We ran HSE06-D3(BJ)//r2SCAN+rVV10 on the etch step (*Si)3SiF + HCl(g) → (*Si)2SiClF + *SiH (HCl breaking the Si-Si back bond) on Si(111), with one H on each top Si atom (1.15 nm² cell) (remark: r2SCAN+rVV10 missed its lab check on barriers) and found that its activation energy from the adsorbed state is 1.91 eV, its TS energy relative to separated reactants is 1.66 eV and its activation barrier in the reverse direction is 1.80 eV. When the etch step (*O)3Si(OH) + HF(g) + HF(g) → (*O)3SiF + HF(g) + H2O(g) (HF replacing OH, with a second HF as the proton's relay) on amorphous SiO2 terminated with free OH groups at 1.4 per nm² (at the Si that starts bonded to O at 1.62, O at 1.64, O at 1.64 and O at 1.66 Å, whose 1.62 Å bond breaks, 1.45 nm² cell) is calculated with RPBE//r2SCAN+rVV10 (remark: r2SCAN+rVV10 missed its lab check on barriers; one patch of a glass that a learned potential made; one site of one small amorphous model; other bonds change too; the surface is metastable, as it has a lower form), the activation energy from the adsorbed state is 0.90 eV, the barrier height relative to the separated reactants is 0.50 eV, the reverse barrier from the adsorbed products is 1.05 eV and the overall activation barrier including desorption (largest uphill energy difference from any state to a later one) is 0.90 eV.